{"formula": "near-surface diffusion of N away from the bulk in Si/Ti-terminated Ti5Si3(0001)", "case": "the most weakly bound atom of an adsorbed layer of 4.2 N atoms/nm² (2 per cell), with the others left on the surface, from its most stable site up to 2.15 Å deep to that on the surface", "xc": "r2SCAN+rVV10 on rescaled rev-vdW-DF2 geometries", "remark": "not checked against measurements; the slab may have a lower magnetic state; a whole plane shifted sideways, so it may depend on the slab's size; a lower route may have been missed", "overall barrier (without zero-point energy) [eV]": 3.23}
{"formula": "amorphous phase of In-Ga-Zn-O with 3:1:1 cation stoichiometry", "case": "In atom (bonded to 6 O; 2.67 Å from the defect) at interstitial H (charge -1; as a hydroxyl; nearest metals Ga at 2.5 Å, In at 2.7 Å, Ga at 2.7 Å, In at 2.9 Å and Ga at 3.1 Å)", "xc": "r2SCAN meta-GGA", "remark": "such values missed their lab check, which had only other elements; a learned potential made the glass; it may ionize in a larger cell; metals trap two of the electrons, and in HSE06 such forms are almost never as stable as charge +1; includes a lasting rearrangement of the glass", "quadrupole coupling C_Q of ¹¹⁵In [MHz]": 154, "field-gradient asymmetry η": 0.06}
{"formula": "hydroxylated monoclinic ZrO2(-111), with 4.5 bridging OH per nm²", "case": "surface Zr atom (bonded to 6 O; 1.4 Å below the adsorbate-free surface's top heavy atom) beside intact adsorbed EtCOOH, coverage 0.75 per nm²", "xc": "r2SCAN+rVV10", "remark": "at best metastable, as a reacted form is lower; a bond of the surface opens", "shortest bond length Zr-O [Å]": 1.97, "longest bond length Zr-O [Å]": 2.21}
{"formula": "InSb (F-43m) with Se on 6.25% of the Sb sites (9.0×10²⁰ cm⁻³)", "case": "periodic array of neutral dopants, at the undoped r2SCAN+rVV10 lattice, no spin-orbit coupling", "xc": "TASK on r2SCAN geometries", "remark": "not checked against measurements", "band velocity relative to the undoped band's (corrected for the array's band folding, at the Fermi surface)": 0.94, "spectral weight kept by the unfolded band (at the Fermi surface) [%]": 76, "share of the band on Se (at the Fermi surface) [%]": 5.1, "share of the band on the replaced atom before doping (at the Fermi surface) [%]": 3.3}